Simulation summary

Crystal & Symmetry & Method & Second-order elastic constant C$_{11}$ [GPa] & Second-order elastic constant C$_{12}$ [GPa] & Second-order elastic constant C$_{13}$ [GPa] & Second-order elastic constant C$_{33}$ [GPa] & Second-order elastic constant C$_{44}$ [GPa] & Second-order elastic constant C$_{14}$ [GPa] \\
\hline
ordered In$_{0.5}$Ga$_{0.5}$O & R$\bar{3}$m, rhombohedral & DFT-r2SCAN & 283 & 96.7 & 60.2 & 410 & 52.8 & 5.2 \\
Mn1 Ni1 O8 Se2 & P$\bar{3}$m1, trigonal & r2SCAN+U & 186 & 90.0 & 60.4 & 109 & 17.7 & -1.2 \\